DFT results

Q: What does r2SCAN meta-GGA give for a Zn atom (bonded to 4 O; 2.73 Å from the defect) at an O vacancy (charge 0; the missing O was bonded to 3 In and 1 Zn; nearest metals In at 1.4 Å, In at 2.0 Å, In at 2.7 Å, Zn at 2.7 Å and Ga at 3.1 Å) in amorphous InGaZnO4 quenched at 3 K/ps (remark: such values missed their lab check; a learned potential made the glass; it may ionize in a larger cell)?
A: The quadrupole coupling C_Q of ⁶⁷Zn is 21.2 MHz and the field-gradient asymmetry η is 0.63.